First-principles data

HSE12 predicts that tetragonal Cr$_{2}$CuNi (space group P4/mmm) (remark: doubtful: it relaxed to a cell whose proportions differ from the given one's by over 8%) has an electronic DOS in a window of about ±0.4 eV centered on the Fermi energy of 0.409 states/eV per atom and a maximum site-projected spin moment of 3.845 μ_B.